formula; case; functional; shortest bond from adsorbate N to surface Cu [Å]
(bis(trimethylsilyl)amido)diethylindium adsorbed on bare Cu(111); molecular adsorption, coverage 0.67 nm⁻²; vdW-DF2; 2.13